Calculated properties

Task: estimate the DFT-PBEsol result for tetragonal Sr₂CaMg₃ (P4/mmm).
Answer: wavenumber of the lowest-lying optical phonon at the Brillouin zone centre (negative if imaginary) 68.62 1/cm

Q: What does DFT-HSE06 give for orthorhombic CrIr₅ (Cmmm)?
A: The electronic density of states near the Fermi level (within about 0.4 eV) is 0.611 states/eV per atom, the spin polarisation near the Fermi level is 22.17 % and the maximum spin magnetic moment on a single atom is 2.983 Bohr magnetons.

Q: What does BEEF-vdW give for hexagonal Mg₃La₃PdIn₂ (P6̄2m)?
A: The computed VBM–CBM gap is 0.00 eV.

Task: estimate the r2SCAN+D4 result for the (010) surface of Ba2HgO2Br2 (C2/m) (6.4 Å film).
Answer: electron affinity (EA) 1.53 eV

Task: estimate the DFT-PBEsol result for BaInGaO4 (Imma) (remark: doubtful).
Answer: hole effective mass (harmonic mean over directions) 2.726 m₀

Q: What does HISS give for orthorhombic MgZn₂Te₃ (110) (C222₁) (d_slab = 5.9 Å)?
A: The VBM depth below vacuum is 6.48 eV.

Q: What does DFT-PBEsol give for Sn incorporated on the P sublattice in hexagonal Tl₃PO₄ (P6₃) (site fraction 1/4)?
A: The substitution energy E_sub is 5.87 eV.

Q: What does SevenNet-0 (machine-learned potential) give for a neutral Li interstitial in NbW3Se6Te2 (Pm) (24-atom cell, from the pure elements) (remark: doubtful: it includes the strain energy of another functional's geometry)?
A: The E_form is -0.72 eV.

Q: What does B1WC give for Au incorporated on the Mg sublattice in rock salt MgO (site fraction 1/16)?
A: The computed highest occupied to lowest unoccupied eigenvalue gap is 1.976 eV, the net spin magnetic moment per cell is 1 Bohr magnetons and the maximum spin magnetic moment on a single atom is 0.523 Bohr magnetons.

Q: What does EAM (force field) give for triclinic Pd₄Au₇ (100) (P1̄) (d_slab = 9.6 Å)?
A: The E_surf is 1.40 J/m2.

Q: What does HISS give for tetragonal Zr₅Se₄ (I4/m)?
A: The electronic density of states near the Fermi level (within about 0.2 eV) is 0.518 states/eV per atom.

Q: What does r2SCAN+SOC give for Ti incorporated on the vanadium sublattice in L12 VIr₃ (site fraction 1/8)?
A: The electronic density of states near the Fermi level (within about 0.4 eV) is 0.566 states/eV per atom.

Task: estimate the r2SCAN+rVV10 result for Ga substituting for Pb in PbB2ZrO6 (R-3) (1 in 7).
Answer: substitution energy E_sub 2.17 eV

Task: estimate the DFT-PBEsol result for hexagonal Nb₂Cu₃Al (P6₃/mmc).
Answer: elastic tensor component C13 138.2 GPa, elastic tensor component C33 265.5 GPa, elastic tensor component C44 78.72 GPa, maximum spin magnetic moment on a single atom 0.229 Bohr magnetons, Poisson's ratio ν_H in the Hill approximation 0.332 and polycrystalline longitudinal elastic wave velocity v_l 5.735 km/s

Task: estimate the HISS result for a neutral Zr vacancy in tetragonal MgZr₂Pd₉ (P4/mmm) (supercell of 24 atoms).
Answer: electronic density of states near the Fermi level (within about 0.4 eV) 0.437 states/eV per atom

Q: What does DFT-HSE06 give for orthorhombic Co₂Pt₂Cu (010) (Imm2) (d_slab = 5.4 Å) (remark: doubtful: it includes the strain energy of another functional's geometry)?
A: The E_surf is 1.67 J/m2.

Q: What does DFT-HSE06 give for tetragonal WPd₉Zn₂ (P4/mmm)?
A: The bulk elastic modulus is 172 GPa.

Q: What does DFT-r2SCAN give for a neutral Al vacancy (site 3 of 4) in orthorhombic GaAl₇N₈ (Fmm2) (48-atom cell, μ_i = μ_i(pure element))?
A: The E_form is 8.76 eV.

Q: What does DFT-r2SCAN give for hexagonal BaSr₂Ag₆ (P6/mmm)?
A: The a is 8.305 Å, the c-axis length is 4.168 Å, the crystallographic density D_x is 6.402 g/cm^3, the average nearest-neighbor distance is 2.975 Å and the minimum distance between any two atoms is 2.730 Å.

Q: What does SevenNet-0 (machine-learned potential) give for tetragonal Fe₃PtNi₂ (P4/mmm)?
A: The wavenumber of the lowest-lying optical phonon at the Brillouin zone centre (negative if imaginary) is 59.34 1/cm.

Task: estimate the DFT-PBEsol result for a sheet of As4S3Te3 (remark: doubtful).
Answer: VBM depth below vacuum 5.88 eV

Q: What does DFT (LDA) give for Pb incorporated on the In sublattice in a sheet of InGaTe₂ (site fraction 1/9) (remark: doubtful: it includes the strain energy of another functional's geometry)?
A: The substitution energy E_sub is 1.16 eV.

Task: estimate the DFT (LDA) result for a neutral Ta vacancy in monoclinic TiTa₂VSi₈ (C2) (36-atom cell, μ_i = μ_i(pure element)) (remark: doubtful: it includes the strain energy of another functional's geometry).
Answer: E_form 1.35 eV

Task: estimate the MACE-MPA-0 (machine-learned potential) result for orthorhombic MoPAs (Cmc2₁).
Answer: heat of formation -0.38 eV per atom

Q: What does PET-OMat-S (machine-learned potential) give for a neutral Ga vacancy (site 2 of 5) in orthorhombic Ga₇AlSb₈ (Pmm2) (32-atom cell, μ_i = μ_i(pure element))?
A: The E_form is 1.95 eV.

Q: What does DFT-PBEsol give for a neutral O vacancy (site 3 of 3) in CdZn5O6 (P31m) (36-atom cell, from the pure elements)?
A: The E_form is 3.45 eV.

Q: What does DFT-r2SCAN give for orthorhombic Cu₄MnHgGe₂Te₈ (Amm2)?
A: The crystallographic density D_x is 6.149 g/cm^3, the average nearest-neighbor distance is 2.603 Å, the a is 8.698 Å, the cell length b is 8.692 Å, the c-axis length is 11.97 Å and the average bond length from Hg to its 4 closest atoms is 2.835 Å.

Task: estimate the DFT-r2SCAN result for cubic MgZrRhZn (110) (F4̄3m) (d_slab = 9.1 Å).
Answer: electronic density of states near the Fermi level (within about 0.2 eV) 0.705 states/eV per atom

Q: What does DFT (LDA) give for orthorhombic NiSe₂ (001) (d_slab = 9.1 Å)?
A: The electronic density of states near the Fermi level (within about 0.2 eV) is 0.716 states/eV per atom.

Task: estimate the DFT-HSE06 result for Hg incorporated on the Al sublattice (site 6 of 6) in trigonal Ga₂Al₆N₇P (P3m1) (site fraction 1/18).
Answer: electronic density of states near the Fermi level (within about 0.4 eV) 0.019 states/eV per atom

Q: What does DFT-HSE06 give for monoclinic SrGeN₂ (001) (P2₁/c) (d_slab = 13.1 Å)?
A: The average nearest-neighbor distance is 1.985 Å, the slab thickness between the outermost nuclei is 12.12 Å and the minimum distance between any two atoms is 1.777 Å.

Task: estimate the r2SCAN+D3(BJ) result for a 2D form of monoclinic Nb₂Mo₂S₃Se₅ (Cm) (thickness of 2 layers) (remark: doubtful).
Answer: VBM depth below vacuum 5.81 eV